Formula  Case  Theory  Remark  Result
near-interfacial V_O defect with one N atom added, a-HfO$_{2}$ on a-InGa$_{3}$Zn$_{2}$O$_{8}$  d$_{int}$ = 5.8 Å (in a-HfO$_{2}$, from interface #1)  HISS  one site in one model; a metastable level in HSE06; the defect moves or rebonds away from this site; includes a wider rearrangement of the stack; the same calculation in HSE06 missed its lab check  +3/+2 CTL referenced to the VBM of amorphous InGa$_{3}$Zn$_{2}$O$_{8}$ 2.70 eV; +2/+1 CTL referenced to the VBM of amorphous InGa$_{3}$Zn$_{2}$O$_{8}$ 3.61 eV; +1/0 CTL referenced to the VBM of amorphous InGa$_{3}$Zn$_{2}$O$_{8}$ 2.91 eV
substitutional nitrogen (N_O) with additional hydrogen near the a-Al$_{2}$O$_{3}$/a-InGa$_{3}$Zn$_{2}$O$_{8}$ heterointerface  d$_{int}$ = 6.3 Å (in a-InGa$_{3}$Zn$_{2}$O$_{8}$, from interface #1)  TASK  one site in one model; the glass itself may hold the carrier; the passivant doesn't stay bonded at the defect; includes a wider rearrangement of the stack; an unsure charge correction; the same calculation in HSE06 missed its lab check  +6/+5 CTL referenced to the VBM of amorphous InGa$_{3}$Zn$_{2}$O$_{8}$ 0.66 eV; +5/+4 CTL referenced to the VBM of amorphous InGa$_{3}$Zn$_{2}$O$_{8}$ 1.82 eV